Computed values

| crystal | symmetry | functional | elastic stiffness constant C45 [GPa] | elastic stiffness constant C46 [GPa] | elastic stiffness constant C56 [GPa] |
|---|---|---|---|---|---|
| Ca4TaN4 | P-1 | r²SCAN | 21.3 | 4.9 | -5.6 |